Simulation summary

SrLa3Al2Ir2O12 (P1) by r2SCAN meta-GGA -> total magnetic moment per atom 0.05 μB per atom